At the HSE06 level, ordered Sn$_{0.25}$Ge$_{0.75}$(010) surface in Pmm2 (slab thickness 13.7 Å, H-passivated) (remark: doubtful: it includes the strain energy of another functional's geometry) shows a surface energy γ relative to the bulk crystal and gas-phase H$_2$ of 0.303 J m⁻².
According to rVV10, Si(010) surface in C2/m (slab thickness 7.7 Å, H-passivated) (remark: doubtful: it includes the strain energy of another functional's geometry) has a surface energy γ relative to the bulk crystal and gas-phase H$_2$ of 0.216 J m⁻².